Crystal; Space group; Case; Functional; Remark; Result
the aqueous conversion of [Y(C2H4NO2)(OH)(H2O)5]⁺ (dodecahedral, singlet, ligand bound by 1 amine N and 1 carboxyl O) to [Y(C2H4NO2)(OH)(H2O)6]⁺ (square antiprismatic, singlet, ligand bound by 1 carboxyl O); -; "balanced by liquid water; ligand, in any protonation state: glycinate"; LC-ωPBE-D3(BJ)/SMD//B3LYP-D4 with no outer waters; not checked against measurements; standard ΔG at 25 °C 22.8 kJ mol⁻¹
a-In-Zn-O (cation ratio In:Zn = 2:1); -; "O atom (neighbours Zn at 1.95 Å (which has 4 O), Zn at 1.99 Å (4 O), In at 2.14 Å (5 O), In at 2.52 Å (6 O); 3.9 Å from the defect) at an O vacancy (charge +2; the missing O was bonded to 4 In; nearest metals In at 2.3 Å, In at 2.4 Å, In at 2.5 Å, In at 2.8 Å and Zn at 3.4 Å), 1 eV smearing, energy calibration from the experimental ZnO peak position"; LAK with a full core hole on r²SCAN geometries; "not checked against measurements; a learned potential made the glass"; "absolute height of the 1st of 4 peaks in the oxygen K-edge absorption spectrum 0.97 Mb; oxygen K-edge photoabsorption cross section at peak 2 of 4 0.68 Mb; σ_abs at the 3rd of 4 O K-edge peaks 0.68 Mb; maximum cross-section of the 4th of 4 peaks in the O K-edge absorption spectrum 0.42 Mb"
amorphous phase of In-Ga-Zn-O with 2:3:1 cation stoichiometry; -; Ga atom (bonded to 4 O at 1.81 to 1.92 Å) (the lower in coupling of 2 such), quenched, defect-free, sample ID 8; r2SCAN meta-GGA; "such values missed their lab check; a learned potential made the glass"; "⁷¹Ga quadrupolar coupling constant C_Q 22.4 MHz; η (EFG) 0.47"
regular Al atom (as a self-trapping site) near the interface of amorphous Al2O3 on amorphous InGa3Zn2O8; -; z = 1.8 Å into a-Al₂O₃ (z = 0 at interface 1), bonding neighbors: 4 O; HISS; "one site in one model; shallow levels aren't counted"; equilibrium charge state over the entire bandgap of amorphous InGa₃Zn₂O₈ 0.00 e
tetragonal ordered Ga₀.₅Al₀.₅Sb; P4̄m2; nitrogen in an interstitial position, ordered alloy; r²SCAN+rVV10 with HSE06 band edges; a lower state may be missing; lowest thermodynamically stable charge state -1 e
reaction in which Br₂ in water oxidizes the gallium–arsenic bond of the GaAs model cluster GaCl₂(H₂O)-AsH₂; -; explicit solvation by 3 extra waters, 1 molar etchant, oxidation in more than one elementary step; ωB97M-V/SMD//B3LYP-D4; "this method missed its lab check; the change with temperature is unreliable; the metal has fewer neighbors than in many solids, so may react far more easily than its film; the metal may hold too few waters; ωB97M-V's barriers on metals are below measured ones"; "Gibbs free energy of activation ΔG‡ at 80 °C for the greatest climb from the reactants or any previously reached minimum 20.2 kJ mol⁻¹; decadic logarithm of the Eyring–Polanyi rate per bond in s⁻¹ at 80 °C with etchant at 1 mol dm⁻³ 9.9"
gaseous InF3(SMe2); -; name: (dimethyl sulfide)trifluoroindium; binary-encounter-Bethe (BEB) theory on G0W0 levels//ωB97X-D3(BJ); not checked against measurements; "total ionization cross section at an incident electron energy of 12 eV 0.0701 Å²; total ionization cross section at an incident electron energy of 15 eV 0.904 Å²; total ionization cross section at an incident electron energy of 20 eV 3.99 Å²; total ionization cross section at an incident electron energy of 30 eV 9.16 Å²; total ionization cross section at an incident electron energy of 50 eV 14.4 Å²; total ionization cross section at an incident electron energy of 70 eV 16.1 Å²"
gas-phase dissociation VCl3(NMe2) → VCl3 + NMe2; -; -; CCSD(T)//ωB97X-D3(BJ); "not checked against measurements; some of this molecule's thresholds have a large triples correction; spin-contaminated"; bond dissociation energy at 0 K 3.03 eV